First-principles data

| Crystal | Symmetry | Method | Result |
|---|---|---|---|
| tetragonal La<sub>2</sub>Pd<sub>4</sub>SnP<sub>3</sub> | P-4m2, tetragonal | r²SCAN | unscreened free-electron (Drude) plasma energy 2.98 eV; lowest unscreened intraband plasma energy over electric-field directions 1.76 eV; lowest plasmon frequency 13.80 eV; solar absorptance α<sub>s</sub> (opaque) 49 %; T<sub>vis</sub> of a 10 nm film 29 %; hyperbolic bandwidth 0.00 eV |
| cubic MgPt<sub>2</sub>Al | Fm-3m, cubic | r²SCAN | unscreened free-electron (Drude) plasma energy 8.08 eV; lowest plasmon frequency 18.66 eV; plasmonic quality factor −ε<sub>1</sub>/ε<sub>2</sub> at 633 nm 0.84; solar absorptance α<sub>s</sub> (opaque) 27 %; T<sub>vis</sub> of a 10 nm film 41 %; mean imaginary part of the interband dielectric function from 800 to 2500 nm 8.3 |
| tetragonal LaYAg | I4mm, tetragonal | r²SCAN | unscreened free-electron (Drude) plasma energy 3.61 eV; lowest unscreened intraband plasma energy over electric-field directions 2.41 eV; lowest plasmon frequency 10.87 eV; plasmonic quality factor −ε<sub>1</sub>/ε<sub>2</sub> at 633 nm 0.35; solar absorptance α<sub>s</sub> (opaque) 41 %; T<sub>vis</sub> of a 10 nm film 28 % |
| Pd6CuBi | P4/mmm | r²SCAN | unscreened free-electron (Drude) plasma energy 3.57 eV; lowest unscreened intraband plasma energy over electric-field directions 3.16 eV; plasmonic quality factor −ε<sub>1</sub>/ε<sub>2</sub> at 633 nm 0.30; solar absorptance α<sub>s</sub> (opaque) 35 %; T<sub>vis</sub> of a 10 nm film 18 %; hyperbolic bandwidth 0.00 eV |